{"formula": "bcc Fe", "case": "ε_biax = +1% in the (001) plane", "xc": "DFT (PBE)", "magnetic moment per atom [Bohr magnetons per atom]": 2.24, "experiment": "unstrained Fe (Im-3m): saturation moment per atom 2.22 μB (ground state)"}
{"formula": "TbN", "sg": "#225", "case": "+1.6% axial strain in the [111] direction", "xc": "revTPSS", "magnetic moment per atom [Bohr magnetons per atom]": 3.04, "experiment": "unstrained TbN (Fm-3m): saturation moment per atom 3.15 μB (0 K)"}
{"formula": "VTi₂Hf₂Si₃", "sg": "#6", "case": "ε_biax = +0.75% in the (010) plane", "xc": "DFT (PBE)", "magnetic moment per atom [Bohr magnetons per atom]": 0.08}
{"formula": "MnBC", "sg": "#187", "xc": "DFT (PBE)", "magnetic moment per atom [Bohr magnetons per atom]": 1.17}
{"formula": "VSnPtSe6", "sg": "P3m1", "xc": "DFT (LDA)", "magnetic moment per atom [Bohr magnetons per atom]": 0.14}
{"formula": "BaTi2HfO6", "sg": "R32", "case": "at 6 GPa", "xc": "BLYP", "magnetic moment per atom [Bohr magnetons per atom]": 0.13}
{"formula": "AgCoMn₂Sb₂", "sg": "#160", "case": "-3% uniaxial deformation along [112̄0], cell otherwise fixed", "xc": "DFT (PBE)", "magnetic moment per atom [Bohr magnetons per atom]": 1.34}
{"formula": "TiNb₂HfO₈", "sg": "#35", "case": "+1.5% axial strain in the [001] direction", "xc": "LAK", "magnetic moment per atom [Bohr magnetons per atom]": 0.17}
{"formula": "PdNi₃Mn₄", "sg": "#229", "case": "at a pressure of 4 GPa", "xc": "DFT (PBE)", "magnetic moment per atom [Bohr magnetons per atom]": 0.00}
{"formula": "L12 Ni3Fe", "sg": "Pm-3m", "xc": "DFT (PBE)", "magnetic moment per atom [Bohr magnetons per atom]": 1.19, "experiment": "saturation moment per atom 1.22 μB (single crystal, 300 K, atomically ordered, volume magnetization)"}
{"formula": "Gd₂BaSe₄", "sg": "#62", "xc": "PBE+U", "magnetic moment per atom [Bohr magnetons per atom]": 0.00}
{"formula": "ordered VS₀.₅Se₁.₅", "sg": "#156", "xc": "DFT (r2SCAN)", "magnetic moment per atom [Bohr magnetons per atom]": 0.31}
{"formula": "tau-boride Co₂₁Ta₂B₆", "xc": "DFT (PBE)", "magnetic moment per atom [Bohr magnetons per atom]": 0.66}
{"formula": "ZnMn₂S₃", "sg": "#71", "xc": "DFT (PBEsol)", "remark": "not the ground state", "magnetic moment per atom [Bohr magnetons per atom]": 1.42}
{"formula": "MnCdCl₄", "case": "nanosheet, in-plane ε_xx = ε_yy = +3.6%", "xc": "DFT (PBE)", "magnetic moment per atom [Bohr magnetons per atom]": 0.83}
{"formula": "MnBe₃CsF₉", "sg": "#188", "xc": "DFT (r2SCAN)", "magnetic moment per atom [Bohr magnetons per atom]": 0.36}
{"formula": "hcp Ni", "sg": "#194", "case": "moments aligned ferromagnetically", "xc": "DFT (PBEsol)", "magnetic moment per atom [Bohr magnetons per atom]": 0.63, "experiment": "Ni (fcc, Fm-3m): saturation moment per atom 0.61 μB (0 K)"}
{"formula": "Mn₂Pb₂Si₂O₉", "sg": "#20", "xc": "DFT (r2SCAN)", "magnetic moment per atom [Bohr magnetons per atom]": 0.53}
{"formula": "Cu₄Mn₅As₄", "sg": "#12", "xc": "DFT (PBE)", "magnetic moment per atom [Bohr magnetons per atom]": 0.00}
{"formula": "Ni₂Lu₂O₅", "sg": "#55", "xc": "PBE+U", "magnetic moment per atom [Bohr magnetons per atom]": 0.00}
{"formula": "Cu₆PtCo", "sg": "#187", "xc": "r2SCAN+rVV10", "magnetic moment per atom [Bohr magnetons per atom]": 0.22}
{"formula": "Cu2CoNi", "sg": "I-4m2", "xc": "revPBE", "magnetic moment per atom [Bohr magnetons per atom]": 0.53}
{"formula": "BaLaMn2Sb4", "sg": "I4mm", "xc": "DFT (PBE)", "magnetic moment per atom [Bohr magnetons per atom]": 0.00}
{"formula": "Bh PtCo", "sg": "#187", "xc": "DFT (PBEsol)", "magnetic moment per atom [Bohr magnetons per atom]": 1.10, "experiment": "PtCo (tetragonal, P4/mmm): saturation moment per atom 1.18 μB"}
{"formula": "GaFe₆Sb", "sg": "#187", "case": "moments aligned ferromagnetically", "xc": "DFT (PBE)", "magnetic moment per atom [Bohr magnetons per atom]": 1.73}
{"formula": "NiPS₃", "sg": "#12", "case": "ε_biax = +0.5% in the (001) plane", "xc": "rev-vdW-DF2", "magnetic moment per atom [Bohr magnetons per atom]": 0.00}
{"formula": "CoRu", "sg": "#166", "xc": "DFT (LDA)", "magnetic moment per atom [Bohr magnetons per atom]": 0.00}
{"formula": "Ni2OSCl2", "sg": "Pmm2", "xc": "rev-vdW-DF2", "magnetic moment per atom [Bohr magnetons per atom]": 0.07}
{"formula": "Ni₅CoFe₂", "sg": "#47", "case": "ε_biax = -2.4% in the (100) plane", "xc": "DFT (PBEsol)", "magnetic moment per atom [Bohr magnetons per atom]": 1.28}
{"formula": "Zn₂NdSi₂", "sg": "#139", "case": "at the lattice parameters of NdNi₂Si₂", "xc": "DFT (PBEsol)", "magnetic moment per atom [Bohr magnetons per atom]": 0.73}
{"formula": "TiPrO₃", "sg": "#167", "case": "ε_biax = -1% in the (0001) plane", "xc": "DFT (PBE)", "magnetic moment per atom [Bohr magnetons per atom]": 0.50, "experiment": "unstrained TiPrO3 (phase not stated): saturation moment per atom 0.1 μB (4.2 K, net moment of non-collinear magnetic structure, magnetization)"}
{"formula": "Cu₃Ni₄Co₃", "sg": "#156", "case": "ε_biax = -3% in the (0001) plane", "xc": "AM05", "magnetic moment per atom [Bohr magnetons per atom]": 0.64}